DFT results

compound & space group & functional & electric field gradient (EFG) V$_{zz}$ at lutetium nuclei [×10²¹ V/m²] & asymmetry parameter of the electric field gradient at Lu & Lu quadrupolar coupling constant C$_{Q}$ (absolute value) [MHz] & max. NQR freq. (Lu) [MHz] & electric field gradient (EFG) V$_{zz}$ at indium nuclei [×10²¹ V/m²] & asymmetry parameter of the electric field gradient at In \\
\hline
LuInO$_{3}$ (lutetium indium oxide) & No. 62 & DFT-r2SCAN & -26.4 & 0.90 & 2226 & 436 & 8.00 & 0.51 \\